Zn-Hf co-doped h-BN-like AlN (16.7% Zn, 16.7% Hf of cation sites), constrained to be planar (zero stress, one Al32Zn8Hf8N48 special quasirandom structure (SQS)) was studied in r²SCAN+rVV10, where its effective coordination number of Al equals 4.4, its mean bond length of Al equals 1.954 Å, its effective coordination number of Zn equals 4.5, its mean bond length of Zn equals 2.081 Å, its effective coordination number of Hf equals 4.7 and its mean bond length of Hf equals 2.084 Å.